First-principles data

NbSeS (space group R3m), 4 + 4 superlattice
functional: rVV10
elastic stiffness c33: 54.05 GPa
elastic stiffness c44: 9.44 GPa
Poisson's ratio (Voigt–Reuss–Hill average): 0.288

hexagonal GaAuZr (space group P6_3/mmc)
functional: DFT-r2SCAN
elastic stiffness c33: 141.5 GPa
elastic stiffness c44: 53.27 GPa
Poisson's ratio (Voigt–Reuss–Hill average): 0.312
vL (polycrystal): 4.421 km/s
transverse sound velocity vt of the polycrystalline aggregate: 2.308 km/s
elastic-constant Debye temperature TD: 292.5 K

bct Sn (space group I4/mmm)
functional: WC
elastic stiffness c33: 61.28 GPa
elastic stiffness c44: 11.58 GPa
Poisson's ratio (Voigt–Reuss–Hill average): 0.394
measured: Sn (I41/amd): Poisson's ratio 0.33 (293 K, annealed)

tetragonal Au2TaMg (space group P4/mmm)
functional: DFT-PBEsol
elastic stiffness c33: 166.9 GPa
elastic stiffness c44: 89.04 GPa
maximum phonon frequency at Γ (simulation cell): 248.1 1/cm
Poisson's ratio (Voigt–Reuss–Hill average): 0.332
vL (polycrystal): 3.789 km/s
transverse sound velocity vt of the polycrystalline aggregate: 1.900 km/s